DFT (PBEsol) predicts that KTcSe4 (I4_1/a) has a formation energy per atom of -0.3 eV/atom.